{"compound": "tetragonal LaY₂MnO", "space_group": "#123", "method": "r2SCAN meta-GGA", "enthalpy of formation [eV atom⁻¹]": -1.21}
{"compound": "monoclinic Ca₂Ir₂Be", "space_group": "#15", "method": "r2SCAN meta-GGA", "enthalpy of formation [eV atom⁻¹]": -0.44}
{"compound": "CsCl-type GdRh", "method": "DFT (PBE)", "shear modulus [GPa]": 28.7, "Young's modulus of elasticity [GPa]": 79}
{"compound": "monoclinic BaLaTiMoO₆", "space_group": "#12", "method": "r2SCAN meta-GGA", "net magnetic moment μ [μ_B/atom]": 0.00}
{"compound": "trigonal GdSiCl", "space_group": "#164", "method": "r2SCAN+rVV10", "enthalpy of formation [eV atom⁻¹]": -1.58}
{"compound": "CaSeO3", "space_group": "P21/c", "method": "r2SCAN meta-GGA", "net magnetic moment μ [μ_B/atom]": 0.00}
{"compound": "tetragonal BaN₂", "space_group": "#139", "method": "r2SCAN+rVV10", "computed Eg [eV]": 0.00}
{"compound": "monoclinic Ge₂SiO₆", "space_group": "#5", "method": "DFT (PBE)", "mean atomic volume [A^3/atom]": 14.0}
{"compound": "orthorhombic LuAuPb", "space_group": "#62", "system": "without spin polarization", "method": "r2SCAN meta-GGA", "mass density [g/cm3]": 13.44, "cohesive energy per atom [eV atom⁻¹]": 4.01, "D(EF) [per eV per atom]": 0.26}
{"compound": "tetragonal ordered AuI₀.₅Br₀.₅", "space_group": "#101", "method": "r2SCAN+rVV10", "net magnetic moment μ [μ_B/atom]": 0.00}
{"compound": "orthorhombic VMnSi", "space_group": "#62", "method": "r2SCAN meta-GGA", "mean atomic volume [A^3/atom]": 12.7}
{"compound": "CaCuGaP2", "space_group": "P3m1", "method": "r2SCAN+rVV10", "net magnetic moment μ [μ_B/atom]": 0.00}
{"compound": "Mg4SnP4", "space_group": "P-43m", "method": "r2SCAN meta-GGA", "mass density [g/cm3]": 2.71, "energy relative to the most stable decomposition products [meV/atom]": 203, "cohesive energy per atom [eV atom⁻¹]": 3.07, "D(EF) [per eV per atom]": 0.05}
{"compound": "hexagonal Zr₂FeB₃", "space_group": "#194", "method": "r2SCAN meta-GGA", "remark": "the magnetic order is undecided", "net magnetic moment μ [μ_B/atom]": 0.26}
{"compound": "hexagonal TlF", "space_group": "#176", "method": "r2SCAN+rVV10", "net magnetic moment μ [μ_B/atom]": 0.00}
{"compound": "monoclinic VPS₃", "space_group": "#12", "method": "HSE06 hybrid DFT", "computed minimum direct band gap [eV]": 3.17}